[r²SCAN] Sn4As3S in Cmmm, Fe incorporated on the Sn sublattice (Fe_Sn) (next to 5 As and 1 S), substituted fraction x = 1/16: density of states within about 0.4 eV of the Fermi level = 0.381 states/eV per atom, spin polarisation near the Fermi level = -3.80 %, net spin moment of the cell = 3.177 μB, largest spin moment on one atom = 3.296 μB
[GGA-PBEsol] magnesium scandium iridium boride Mg2Sc2Ir4B in I4/mmm, C incorporated on the B sublattice (C_B), substituted fraction x = 1/4: density of states within about 0.4 eV of the Fermi level = 0.311 states/eV per atom
[HSEsol] Ni-Pd-Au-In compound Ni3PdAu3In2 in Cm: density of states within about 0.4 eV of the Fermi level = 0.325 states/eV per atom, energy of mixing from Pd4Au3In2 and Ni4Au3In2 in the C2/m structure = 21.49 meV/atom
[HSE] PtPbAsO6 in P312, neutral interstitial As (As_i), 27-atom host supercell: density of states within about 0.4 eV of the Fermi level = 0.000 states/eV per atom
[r²SCAN] NbWS2Se2 in P3m1: density of states within about 0.4 eV of the Fermi level = 0.365 states/eV per atom
[r²SCAN+SOC] Ba-Pt-Pd-Ga compound BaPtPd2Ga4 in R-3m: density of states within about 0.4 eV of the Fermi level = 0.352 states/eV per atom
[MGGAC] Mo3Ru in Pm-3n, Co substituting for Ru, 12.5% Co: density of states within about 0.4 eV of the Fermi level = 1.016 states/eV per atom, spin polarisation near the Fermi level = -0.34 %, net spin moment of the cell = 3.377 μB, largest spin moment on one atom = 1.981 μB
[GGA-PBEsol] Al8C3N4 in R-3m, S incorporated on the N sublattice (S_N) (site 2 of 2), substituted fraction x = 1/12: density of states within about 0.4 eV of the Fermi level = 0.099 states/eV per atom
[optB88-vdW] calcium zinc gallium germanide Ca2Zn3GaGe4 in C222, Si incorporated on the Ge sublattice (Si_Ge) (site 1 of 3), substituted fraction x = 1/12: density of states within about 0.4 eV of the Fermi level = 0.264 states/eV per atom
[GGA-PBEsol] Ca-Ir-Ni compound CaIrNi in C2/m: density of states within about 0.4 eV of the Fermi level = 0.729 states/eV per atom
[HSE] Ca-Au compound CaAu7 in Fm-3m, neutral Ca-on-Au antisite defect (Ca_Au) (next to 12 Au), 32-atom host supercell: density of states within about 0.4 eV of the Fermi level = 0.281 states/eV per atom
[r²SCAN] hafnium zirconium titanium nitride HfZrTi3N5 in I4mm, C incorporated on the N sublattice (C_N) (next to 1 Hf, 4 Ti and 1 Zr), 4% C-doped: density of states within about 0.4 eV of the Fermi level = 0.396 states/eV per atom